Computed values

PBEsol run on L12 TiPt3 (Pm-3m), -3% uniaxial strain along [110] finished: reflectance at 589 nm = 59.14 %, extinction coefficient at 589 nm = 3.597, refractive index at 193 nm = 1.209, extinction coefficient at 193 nm = 1.798
PET-MAD-S 1.6 (machine-learned potential) run on Ba₄Hf₃S₁₀ (#139) finished: formation energy = -2.21 eV/atom